We ran DFT-PBEsol on a neutral v_Si center (site 3 of 4) in ordered W0.75Mo0.25Si2 (P4/mmm, No. 123) (48-atom supercell, referenced to the pure elements) and found that its defect formation energy is 2.7 eV.
When InCdLiTeSe2 (P1, No. 1) is calculated with r2SCAN+D4, the average volume per atom is 29 Å³/atom.
We ran TM on a neutral B_Se center (5-fold site) in Hf3BSe3 (P21/m, No. 11) (periodic cell with 28 atoms) (remark: doubtful: the average over energy may be far from the value at the Fermi level itself, and can even change the other way) and found that its density of states within about 0.4 eV of the Fermi energy is 0.257 states/eV per atom.
We ran BLYP on Cr3V4 (Cm, No. 8) and found that its density of states within about 0.2 eV of the Fermi energy is 0.989 states/eV per atom.
We ran DFT-PBEsol on the (110) facet of PtCo (P4/nmm, No. 129) (7.6 Å thin film) and found that its net spin moment is 1.1 μ_B/atom.
We ran DFT (r2SCAN) on the (0001) facet of AlTaSi (P3212, No. 153) (6.7 Å thin film) and found that its surface energy is 2.1 J m⁻².
We ran revTPSS on a neutral v_Si center in Ru2YbSi2 (I4/mmm, No. 139) (25-atom supercell, referenced to the pure elements) (remark: doubtful: it includes the strain energy of another functional's geometry) and found that its defect formation energy is 4.8 eV.
When SnGeTe3 (Ima2, No. 46) is calculated with optB86b-vdW, the density of states within about 0.4 eV of the Fermi energy is 0.372 states/eV per atom.
When a neutral v_Al center (5-fold site) in Al6Au2Ba2Si3 (I4mm, No. 107) (periodic cell with 26 atoms) is calculated with vdW-DF2, the density of states within about 0.4 eV of the Fermi energy is 0.347 states/eV per atom.
We ran DFT (r2SCAN) on Pd substituting for Ca in Ca2Ta2O7 (Fd-3m) (1 in 8) and found that its substitution energy is 7.3 eV.
When a sheet of NaH3O2 (Pbca) (2 layers) is calculated with r2SCAN+D3(BJ) (remark: doubtful: two programs disagree under rVV10), the CBM effective mass is 0.64 m_0.
When AgYSSe (P21, No. 4) is calculated with DFT (r2SCAN), the E_form is -1.5 eV/atom.